First-principles data

| crystal | case | theory | remark | free-energy change ΔG from reactants to products at 25 °C [kJ mol⁻¹] |
|---|---|---|---|---|
| aqueous-phase reaction between H₂O and SiHCl(SiH₃)₂ forming HCl and SiH(OH)(SiH₃)₂ | pure water as a continuum only, non-dissociated solutes at 1 mol/L | r2SCAN-D4/SMD//B3LYP-D4 | checked against only a few measurements | 15.0 |
| aqueous-phase reaction between Br₂ and GaCl₂(NH₂)(H₂O) forming NH₂Br and GaBrCl₂(H₂O) | pure water as a continuum only, non-dissociated solutes at 1 mol/L | LC-ωPBE-D3(BJ)/SMD//B3LYP-D4 | checked against only a few measurements | 36.6 |